Simulation summary

DFT (r2SCAN) gives the Ba–N complex (Ba_Hf–N_O) in monoclinic HfO2 (remark: Ba_Hf–N_O(+4) may not be converged; the host may rearrange around Ba_Hf–N_O(+4); the host may rearrange around Ba_Hf(0)) a binding energy (positive if bound) for Ba_Hf^× + N_O^•••• → (Ba_Hf-N_O)^•••• of 2.35 eV.
DFT (r2SCAN) gives the vacancy–H complex (V_Al–H_i) in theta-Al2O3 (C2/m, No. 12) a binding energy (positive if bound) for V_Al′ + H_i^• → (V_Al-H_i)^× of 1.94 eV and a binding energy (positive if bound) for V_Al′′ + H_i^• → (V_Al-H_i)′ of 2.75 eV.
DFT (r2SCAN) gives the C–Ga complex (C_O–Ga_i) in monoclinic Ga2O3 (remark: C_O–Ga_i(+7) may not be converged) a binding energy (positive if bound) for C_O^•••• + Ga_i^••• → (C_O-Ga_i)^••••••• of -2.39 eV.